Computed values

Calculations on a Zn atom (bonded to 4 O; 3.96 Å from the defect) at an O vacancy with one H 2.2 Å away (charge -1; as H on metal; the missing O was bonded to 1 In and 2 Ga; the metals nearest to the vacant site are Ga at 1.0 Å, Ga at 1.8 Å, In at 2.7 Å, In at 3.0 Å and Zn at 3.4 Å) in amorphous InGaZnO_x (In/Ga/Zn molar ratio 2/1/1) with LAK on r²SCAN geometries (remark: such values missed their lab check; a learned potential made the glass; metals trap two of the electrons, and in HSE06 such forms are almost never as stable as charge +1; the sign means little, as η is near 1) yield a ⁶⁷Zn NMR quadrupolar coupling parameter C_Q of -20.0 MHz. With LAK on r²SCAN geometries, we obtain for a Zn atom (bonded to 4 O; 2.91 Å from the defect) at interstitial H (charge +1; as a hydroxyl; nearest metals Ga at 2.4 Å, Zn at 2.5 Å, Ga at 2.8 Å, Zn at 2.9 Å and Ga at 3.1 Å) in amorphous InGaZnO_x (In/Ga/Zn molar ratio 3/2/1) (remark: such values missed their lab check; a learned potential made the glass) a ⁶⁷Zn NMR quadrupolar coupling parameter C_Q of -22.3 MHz. Calculations on a Zn atom (bonded to 4 O and 1 H; to 4 O without the defect; 2.02 Å from the defect) at an O vacancy holding one H (charge -1; as H on metal; the missing O was bonded to 1 Ga and 3 Zn; nearest metals Ga at 1.8 Å, Zn at 2.0 Å, Zn at 2.0 Å, Zn at 2.6 Å and In at 3.3 Å) in amorphous InGaZnO_x (In/Ga/Zn molar ratio 1/3/6) with LAK on r²SCAN geometries (remark: such values missed their lab check; a learned potential made the glass; it may ionize in a larger cell; metals trap two of the electrons, and in HSE06 such forms are almost never as stable as charge +1) yield a ⁶⁷Zn NMR quadrupolar coupling parameter C_Q of 38.3 MHz. Calculations on a Zn atom (bonded to 5 O; 2.59 Å from the defect) at interstitial H (charge -1; as a hydroxyl; nearest metals Zn at 2.4 Å, Zn at 2.4 Å, Zn at 2.4 Å, Zn at 2.6 Å and Zn at 2.7 Å) in amorphous In-Zn oxide (In:Zn = 1:5) with r2SCAN (remark: such values missed their lab check; a learned potential made the glass; metals trap two of the electrons, and in HSE06 such forms are almost never as stable as charge +1; includes a lasting rearrangement of the glass) yield a ⁶⁷Zn NMR quadrupolar coupling parameter C_Q of 17.6 MHz and an electric field gradient asymmetry parameter of 0.05.